Simulation summary

Task: estimate the PW91 result for Pb2Si3C3Sn2 (P3m1, no. 156).
Answer: electronic density of states near the Fermi level (within about 0.2 eV) 0.324 states/eV per atom

Task: estimate the GGA-PBEsol result for CrMnPGe (P3m1, no. 156) (remark: not the ground state).
Answer: electronic density of states near the Fermi level (within about 0.2 eV) 0.913 states/eV per atom, average vF 1.940 10⁵ m/s, spin polarization near EF 46.91 % and largest atomic spin magnetic moment 1.053 Bohr magnetons

Task: estimate the GGA-PBE result for HfZr3CN3 (Amm2, no. 38).
Answer: electronic density of states near the Fermi level (within about 0.2 eV) 0.273 states/eV per atom

Task: estimate the LDA result for Ti2Ta2Ru5Ni (P4mm, no. 99).
Answer: electronic density of states near the Fermi level (within about 0.2 eV) 0.740 states/eV per atom

Q: What does GGA-PBEsol give for rock-salt titanium carbide (uniaxial strain ∥ [001]: +1%)?
A: The electronic density of states near the Fermi level (within about 0.2 eV) is 0.151 states/eV per atom, the average vF is 5.622 10⁵ m/s, the strain energy is 1.236 meV per atom and the σ (uniaxial, tension positive) is 4.842 GPa.

Q: What does GGA-PBEsol give for Fe2O3 (R-3c)?
A: The electronic density of states near the Fermi level (within about 0.2 eV) is 0.793 states/eV per atom, the spin polarization near EF is -98.24 % and the largest atomic spin magnetic moment is 0.864 Bohr magnetons.
In experiments on Fe2O3 (hematite, R-3c), the ordered moment is 4.9 μB (for Fe, bulk).

Task: estimate the r²SCAN result for VHf2NbC4 (Pmmm) (-1% biaxial strain in the (001) plane).
Answer: electronic density of states near the Fermi level (within about 0.2 eV) 0.357 states/eV per atom, strain energy 4.388 meV per atom and mean in-plane normal stress in the tension-positive convention -6.302 GPa

Task: estimate the GGA-PBE result for GeGa2Te4 (I-4m2, no. 119).
Answer: electronic density of states near the Fermi level (within about 0.2 eV) 0.621 states/eV per atom